Computed values

compound, system, method, remark, thermodynamic charge-state transition energy (+2/+1) from the valence band top of InAs [eV]
As vacancy near the Al2O3/In-terminated InAs(001) interface, "2.0 Å into the InAs from interface 1, the upper cation-terminated (001) face of InAs against Al2O3, site bonded to 4 In", HISS, one site in one model; a metastable level in HSE06; a nearby site is lower; a lower state of another sort isn't counted; includes a wider rearrangement of the stack; the defect moves or rebonds away from this site; not converged with the cell's size; the same calculation in HSE06 missed its lab check, 0.12